Ni3GeP2 (Cc) / DFT-r2SCAN / centre of the filled Ni d states -2.83 eV